Calculated properties

At the HSE06@PBE level, the Al3P2As (100) surface [No. 31] (5.9 Å film) shows a calculated smallest direct gap of 1.258 eV.

At the BLYP level, NbSi3C4 [No. 156] shows a density of states within about 0.4 eV of the Fermi level of 0.304 states/eV per atom.

At the r2SCAN level, a P dopant on a Te site (site 3 of 6) in a sheet of BiSb3Te6 (1 in 18) shows a work function of 4.8 eV.

At the r2SCAN level, rhombohedral Sb [R-3m] shows a lattice constant a of 4.345 Å and a lattice constant c of 11.61 Å. Experiment gives Sb (R-3m) a = 4.31, c = 11.25 Å (rhombohedral).